Crystal & Symmetry & Case & Theory & Remark & Surface formation energy [J/m2] \\
\hline
orthorhombic molybdenum manganese carbide MoMn2C & Cmcm, no. 63 & (112) surface plane, without spin polarization & PBEsol & - & 3.04 \\
Cd3SeS2 & Cc & (33-1) surface & r²SCAN+rVV10 & - & 0.54 \\
hexagonal titanium gallium boride Ti2GaB2 & P-6m2, no. 187 & (10-12) surface plane & r²SCAN & - & 2.48 \\
cubic Fe4Rh3Pd intermetallic & Im-3m, no. 229 & (100) surface plane & r²SCAN & - & 2.25 \\
hexagonal Nb2Mn3Al intermetallic & P6_3/mmc, no. 194 & (20-21) surface plane & r²SCAN & - & 2.28 \\
cubic BaBiO3 & Fm-3m, no. 225 & (111) surface plane & r²SCAN & perhaps lowered by a distortion & 0.65 \\
MoC & P42mc & (103) surface & r²SCAN & - & 3.52 \\
cubic lanthanum niobium oxide La2Nb2O7 & Fd-3m, no. 227 & (331) surface plane & r²SCAN & - & 0.90 \\
rhombohedral titanium tungsten carbide Ti2W2C3 & R-3m, no. 166 & (10-17) surface plane & r²SCAN & - & 1.90 \\
BeB9O13(OH)3 & P1 & (201) surface & r²SCAN & - & 0.70 \\
tetragonal V9InSn2 intermetallic & P4/mmm, no. 123 & (001) surface plane & r²SCAN & - & 1.78 \\
Cs3CaInSn3 & Pnma & (101) surface & r²SCAN & perhaps lowered by a distortion & 0.16 \\
Cd6GaCr16GeAsS31 & Cm & (001) surface & r²SCAN & may be polar & 0.78 \\
ThVO4 & Cmc21 & (041) surface & r²SCAN & - & 1.04 \\
tetragonal PrMn2GeSi & I4mm, no. 107 & (001) surface plane & r²SCAN & - & 1.64 \\
cubic Mn3Ir2Al intermetallic & Fd-3m, no. 227 & (110) surface plane & r²SCAN & - & 1.83 \\
wurtzite AlAs & P6_3mc, no. 186 & (10-10) surface plane & r²SCAN & - & 0.76 \\
V11MnGa6N6 & P31m & (10-12) surface & r²SCAN & - & 2.09 \\
cubic boracite Mg3B7O13Cl & - & (311) surface plane & r²SCAN & - & 1.39 \\
tetragonal TiTa2Co9 intermetallic & P4/mmm, no. 123 & (113) surface plane & r²SCAN & - & 2.54 \\
hexagonal La2Mn3Ni4Ga3 intermetallic & P6/mmm, no. 191 & (0001) surface plane & r²SCAN & - & 1.50 \\
orthorhombic molybdenum iron silicide MoFeSi & Pnma, no. 62 & (101) surface plane & r²SCAN & - & 2.67 \\
cubic NaRa4B3N6 & Im-3m, no. 229 & (211) surface plane & r²SCAN & may be polar & 0.83 \\
tetragonal Na3SiB3O8 & P-4, no. 81 & (112) surface plane & r²SCAN & - & 0.70 \\